Simulation summary

1. ScV4N5 (P4/mmm): DFT (PBE) lowest optical phonon at the zone centre (negative if imaginary) -61.03 cm⁻¹